DFT results

[PBE] Al2GaAs3 (#119), biaxial ε_∥ = +3%, (110) plane: harmonic average of the effective mass of holes over crystal directions = 0.128 m_e, strain energy per atom = 13.23 meV per atom, average of the two in-plane principal stresses (tension taken as positive) = 2.895 GPa